Calculated properties

* amorphous 3:2:1 indium-gallium-zinc oxide, O atom (bonded to 2 In and 1 Ga; to 2 In and 2 Ga without the defect; 3.08 Å from the defect) at an O vacancy holding one H (charge -1; as H on metal; the missing O was bonded to 1 In, 2 Ga and 1 Zn; nearest metals Ga at 1.8 Å, In at 1.9 Å, Ga at 2.3 Å, Zn at 2.3 Å and Ga at 3.5 Å): HSE06 on r2SCAN geometries (remark: such values missed their lab check; a learned potential made the glass; metals trap two of the electrons, and in HSE06 such forms are almost never as stable as charge +1) NQCC C_Q for ¹⁷O 1.73 MHz
* amorphous GaZnO_x (Ga/Zn = 5/1), O atom (bonded to 3 Ga at 1.86 to 1.93 Å) (the lower in coupling of 2 such), defect-free, quenched sample 7: r²SCAN (remark: such values missed their lab check; a learned potential made the glass) NQCC C_Q for ¹⁷O 3.09 MHz, ηQ 0.20
* amorphous In-Ga-Zn oxide (In:Ga:Zn = 1:4:1), O atom (bonded to 1 In, 2 Ga and 1 Zn at 1.94 to 2.12 Å), defect-free, quenched sample 8: r²SCAN (remark: such values missed their lab check; a learned potential made the glass; the sign means little, as η is near 1) NQCC C_Q for ¹⁷O 3.83 MHz, ηQ 0.96
* amorphous InGaO_x (In/Ga = 1/2), O atom (bonded to 3 Ga; 3.66 Å from the defect) at an O vacancy (charge +2; the missing O was bonded to 1 In and 2 Ga; nearest metals Ga at 2.1 Å, In at 2.1 Å, Ga at 2.2 Å, Ga at 2.6 Å and Ga at 3.4 Å): HSE06 on r2SCAN geometries (remark: such values missed their lab check; a learned potential made the glass) NQCC C_Q for ¹⁷O 5.85 MHz
* amorphous InGaO_x (In/Ga = 2/1), O atom (bonded to 3 In at 2.06 to 2.10 Å), defect-free, quenched sample 6: r²SCAN (remark: such values missed their lab check; a learned potential made the glass) NQCC C_Q for ¹⁷O 5.08 MHz, ηQ 0.19
* amorphous GaZnO_x (Ga/Zn = 1/1), O atom (bonded to 2 Ga and 1 Zn; 2.90 Å from the defect) at an O vacancy holding one H (charge +1; as H on metal; the missing O was bonded to 2 Ga and 1 Zn; nearest metals Zn at 1.9 Å, Ga at 2.0 Å, Ga at 3.1 Å, Zn at 3.3 Å and Zn at 3.5 Å): r²SCAN (remark: such values missed their lab check; a learned potential made the glass) NQCC C_Q for ¹⁷O 5.32 MHz, ηQ 0.37
* amorphous GaZnO_x (Ga/Zn = 2/1), O atom (bonded to 2 Ga and 1 Zn; 3.44 Å from the defect) at interstitial H (charge -1; as a hydroxyl; nearest metals Ga at 2.4 Å, Zn at 2.5 Å, Zn at 2.6 Å, Zn at 2.6 Å and Ga at 2.7 Å): HSE06 on r2SCAN geometries (remark: such values missed their lab check; a learned potential made the glass; metals trap two of the electrons; includes a lasting rearrangement of the glass) NQCC C_Q for ¹⁷O 5.43 MHz
* amorphous InGaO_x (In/Ga = 1/5), O atom (bonded to 3 Ga; 3.63 Å from the defect) at interstitial H (charge -1; as a hydroxyl; nearest metals Ga at 2.5 Å, Ga at 2.5 Å, Ga at 2.6 Å, Ga at 2.6 Å and Ga at 3.0 Å): HSE06 on r2SCAN geometries (remark: such values missed their lab check; a learned potential made the glass; metals trap two of the electrons, and in HSE06 such forms are almost never as stable as charge +1) NQCC C_Q for ¹⁷O 5.58 MHz
* amorphous 2:3:1 indium-gallium-zinc oxide, O atom (bonded to 3 In and 1 Zn; 2.61 Å from the defect) at an O vacancy holding one H (charge +1; as H on metal; the missing O was bonded to 3 In and 1 Ga; nearest metals In at 2.3 Å, In at 2.4 Å, Ga at 2.4 Å, In at 2.5 Å and Ga at 2.8 Å): HSE06 on r2SCAN geometries (remark: such values missed their lab check; a learned potential made the glass) NQCC C_Q for ¹⁷O -3.50 MHz
* amorphous In-Zn oxide (In:Zn = 1:2), O atom (bonded to 2 In and 2 Zn; 3.19 Å from the defect) at interstitial H (charge -1; as H on metal; nearest metals In at 1.9 Å, In at 2.0 Å, Zn at 2.8 Å, In at 2.9 Å and Zn at 3.1 Å): r²SCAN (remark: such values missed their lab check; a learned potential made the glass; usually not the lowest form at this charge) NQCC C_Q for ¹⁷O 4.91 MHz, ηQ 0.12
* amorphous GaZnO_x (Ga/Zn = 1/2), O atom (neighbours Zn at 1.86 Å (which has 2 O), Zn at 1.90 Å (4 O), Zn at 2.05 Å (4 O), Zn at 2.10 Å (4 O); 2.67 Å from the defect) at an O vacancy (charge 0; the missing O was bonded to 1 Ga and 3 Zn; nearest metals Zn at 1.4 Å, Ga at 1.7 Å, Zn at 2.5 Å, Zn at 2.7 Å and Zn at 2.8 Å): HSE06 on r2SCAN geometries (remark: such values missed their lab check; a learned potential made the glass) NQCC C_Q for ¹⁷O -2.66 MHz, ηQ 0.67
* amorphous In-Ga-Zn oxide (In:Ga:Zn = 1:1:2), O atom (bonded to 1 Ga and 2 Zn; 3.87 Å from the defect) at an O vacancy (charge 0; the missing O was bonded to 1 Ga and 2 Zn; nearest metals Zn at 1.6 Å, Ga at 1.6 Å, Zn at 2.1 Å, Zn at 3.3 Å and Ga at 3.3 Å): r²SCAN (remark: such values missed their lab check; a learned potential made the glass; includes a lasting rearrangement of the glass) NQCC C_Q for ¹⁷O -2.68 MHz, ηQ 0.46
* amorphous 4:1:1 indium-gallium-zinc oxide, O atom (bonded to 3 In and 1 Zn at 2.13 to 2.23 Å), defect-free, quenched sample 5: r²SCAN (remark: such values missed their lab check; a learned potential made the glass) NQCC C_Q for ¹⁷O -2.39 MHz, ηQ 0.33
* amorphous GaZnO_x (Ga/Zn = 1/5), O atom (bonded to 1 Ga and 3 Zn; 3.59 Å from the defect) at an O vacancy (charge +2; the missing O was bonded to 4 Zn; nearest metals Zn at 2.0 Å, Zn at 2.2 Å, Zn at 2.6 Å, Zn at 2.9 Å and Zn at 3.3 Å): r²SCAN (remark: such values missed their lab check; a learned potential made the glass) NQCC C_Q for ¹⁷O 1.78 MHz, ηQ 0.66
* amorphous InZnO_x (In/Zn = 5/1), O atom (bonded to 5 In; to 4 In without the defect; 3.98 Å from the defect) at an O vacancy (charge 0; the missing O was bonded to 2 In and 1 Zn; nearest metals Zn at 1.7 Å, In at 2.1 Å, In at 2.5 Å, Zn at 2.7 Å and In at 3.0 Å): r²SCAN (remark: such values missed their lab check; a learned potential made the glass; it may ionize in a larger cell) NQCC C_Q for ¹⁷O -3.13 MHz, ηQ 0.42
* amorphous 2:1:3 indium-gallium-zinc oxide, O atom (bonded to 2 Ga and 2 Zn at 1.90 to 2.03 Å), defect-free, quenched sample 7: r²SCAN (remark: such values missed their lab check; a learned potential made the glass) NQCC C_Q for ¹⁷O -1.09 MHz, ηQ 0.83